{"compound": "a Si vacancy near the interface of SiO2 on the polar faces of 4H-SiC", "system": "0.7 Å into the 4H-SiC from interface 1, the Si face, (0001), of 4H-SiC against SiO2", "method": "r2SCAN", "remark": "one site in one model; a metastable level in HSE06; the defect moves or rebonds away from this site; includes a wider rearrangement of the stack; its rebonding leaves an atom further out short of a bond; a broken-symmetry spin state; the same calculation in HSE06 missed its lab check", "(0/-1) charge transition level above the VBM of 4H-SiC [eV]": 1.61}